Simulation summary

Si (space group Fd-3m), Zn substituting for Si at the 30° Shockley partial, Burgers vector 1/6⟨112⟩, line along ⟨110⟩, glide plane (111), core structure: glide set, with its core atoms paired along the line, one defect per 15.4 Å of line | HSE06 on r2SCAN geometries (remark: not checked against measurements) | -1/-2 charge-state transition energy in the bulk crystal, away from the dislocation, referenced to the bulk valence band edge: 0.65 eV
SiC (space group P6_3mc), S substituting for C at the 90° C-core basal Shockley partial, 4H polytype, Burgers vector 1/3⟨1-100⟩, line along ⟨11-20⟩, glide plane (0001), core structure: glide set, with the single-period reconstruction, one defect per 12.3 Å of line | DFT (r2SCAN) (remark: not checked against measurements) | (+1/0) transition level above the bulk valence band maximum for the defect at the dislocation core: 1.48 eV | +2/+1 charge-state transition energy in the bulk crystal, away from the dislocation, referenced to the bulk valence band edge: 2.11 eV | +1/0 charge-state transition energy in the bulk crystal, away from the dislocation, referenced to the bulk valence band edge: 2.38 eV